monoclinic FeNiS4 in P2/m, +0.5% uniaxial strain along [100] by LDA → cell volume per atom 13.5 Å^3/atom